DFT results

CH3CH(CH3)OH adsorbed on Mo(110) precovered with 1.1 PhMe per nm², 1.75 nm² cell | rev-vdW-DF2 | shortest bond from adsorbate O to surface Mo 2.29 Å | C-C bond length within the adsorbate 1.51 Å | C-O bond length within the adsorbate 1.47 Å